DFT results

Task: estimate the PET-OMAD-S (machine-learned potential) result for TiPtCu (space group P-6m2).
Answer: elastic constant C44 21.79 GPa, Voigt-Reuss-Hill Poisson ratio ν_VRH 0.391, polycrystalline longitudinal sound velocity 4.512 km/s, transverse wave speed cT in a polycrystalline solid 1.907 km/s and Debye characteristic temperature from elastic data 265.4 K

Q: What does HSEsol give for TiPtAl2 (space group P4/mmm) (with the lattice vectors of TiNiAl2)?
A: The calculated electronic band gap is 0.0 eV.

Q: What does SOGGA give for Pd2PtAl3 (space group P4/mmm)?
A: The formation energy from the elements is -0.9 eV/atom.

Task: estimate the HSE03 result for AgSn2Te3 (space group Immm).
Answer: Debye characteristic temperature from elastic data 178.2 K